Simulation summary

We ran linear response in LDA on C15b LaMgNi4 and found that its highest Stoner factor is 0.75.